DFT results

BeAl$_{2}$B$_{28}$ in P1
functional: r2SCAN
avg. Bader charge (Be): 1.69 e
avg. Bader charge (Al): 2.42 e
avg. Bader charge (B): -0.23 e

Na$_{3}$Ce$_{2}$NpTe$_{6}$ in C2/m
functional: r²SCAN+rVV10
opposite-spin valence band edge below the VBM: 0.88 eV
absolute difference between majority- and minority-spin CBM energies: 0.29 eV

Bi$_{2}$WO$_{6}$ in C2/m
functional: r²SCAN shifted to the HSE06 gap
refractive index (589 nm, 30° from c): 2.47
real part of the refractive index at 589 nm with the electric field 42° off the a axis: 2.52
refractive index for 589 nm light polarised parallel to the b-axis: 2.57

Cs$_{5}$AlH$_{8}$ in I$\bar{4}$
functional: r²SCAN+rVV10
calculated E$_{g}$ (direct): 2.83 eV

Cu$_{3}$Al in R$\bar{3}$m
functional: r2SCAN
(ρλ)_max (worst transport axis): 8.74 ×10⁻¹⁶ Ω m²

ScHfPTe in R3m
functional: r2SCAN
Hf quadrupolar coupling constant C$_{Q}$ (absolute value): 66.9 MHz
highest nuclear quadrupole resonance frequency of hafnium: 14.3 MHz
EFG tensor eigenvalue V$_{zz}$ for P: 0.18 ×10²¹ V/m²
asymmetry parameter of the electric field gradient at P: 0.00
EFG tensor eigenvalue V$_{zz}$ for Te: 6.85 ×10²¹ V/m²
asymmetry parameter of the electric field gradient at Te: 0.00

Ag$_{2}$CdSiTeS$_{3}$ in Cm
functional: r2SCAN
energy separation between the two highest valence bands: 0.72 eV

ordered Zr$_{2.5}$Ti$_{0.5}$Zn$_{2}$ in P4/mmm
functional: r2SCAN
shear modulus of elasticity: 41.4 GPa
elastic modulus: 110 GPa
Poisson's ratio ν: 0.33
mass density: 6.73 g/cm3
bulk modulus −V(∂P/∂V): 108 GPa
A$_{U}$: 1.4

La$_{4}$PTe$_{2}$Se in P2/m
functional: r²SCAN+rVV10
bulk modulus K: 67 GPa

Li$_{2}$NiSiO$_{4}$ in Pc
functional: r²SCAN+U
EFG tensor eigenvalue V$_{zz}$ for Ni: -5.57 ×10²¹ V/m²
asymmetry parameter of the electric field gradient at Ni: 0.88
Ni quadrupolar coupling constant C$_{Q}$ (absolute value): 21.8 MHz
highest nuclear quadrupole resonance frequency of nickel: 12.2 MHz
EFG tensor eigenvalue V$_{zz}$ for Si: -0.45 ×10²¹ V/m²
asymmetry parameter of the electric field gradient at Si: 0.80

LaTiIr$_{2}$Ga in I$\bar{4}$m2
functional: r2SCAN
λ$_{dip}$ (reflectance): 660 nm
reflectance R(λ$_{dip}$): 43 %

YCuSnTeSe$_{2}$ in Cmcm
functional: r²SCAN+rVV10
mean Bader basin volume V$_{Bader}$ of Y: 15.3 Å3
mean Bader basin volume V$_{Bader}$ of Cu: 14.5 Å3
mean Bader basin volume V$_{Bader}$ of Sn: 24.0 Å3
mean Bader basin volume V$_{Bader}$ of Te: 35.9 Å3
mean Bader basin volume V$_{Bader}$ of Se: 31.3 Å3

Li$_{2}$NpF$_{8}$ in I4/mmm
functional: r²SCAN+U
per-atom electron population of the occupied Np(6d) states: 1.3
barycentre of the filled part of the Np 6d band referenced to the valence band edge E$_{v}$: -3.94 eV
per-atom electron population of the occupied Np(5f) states: 3.3
barycentre of the filled part of the Np 5f band referenced to the valence band edge E$_{v}$: -2.13 eV
per-atom electron population of the occupied F(2p) states: 5.4
barycentre of the filled part of the F 2p band referenced to the valence band edge E$_{v}$: -2.43 eV

ordered HfNiPdIn$_{0.5}$Al$_{0.5}$ in P$\bar{4}$m2
functional: r2SCAN
shortest Hf–Ni bond length: 2.68 Å
shortest Hf–Pd bond length: 2.68 Å
shortest Pd–Al bond length: 2.68 Å
shortest Ni–In bond length: 2.79 Å

NaNiIrF$_{6}$ in P$\bar{3}$1c
functional: HSE06
calculated E$_{g}$ (direct): 4.46 eV
calculated E$_{g}$ (with SOC): 4.12 eV

Fe$_{7}$Pt$_{6}$ in R$\bar{3}$m
functional: r2SCAN
shear modulus of elasticity: 61.1 GPa
elastic modulus: 167 GPa
Poisson's ratio ν: 0.37
mass density: 14.7 g/cm3
bulk modulus −V(∂P/∂V): 210 GPa
A$_{U}$: 0.97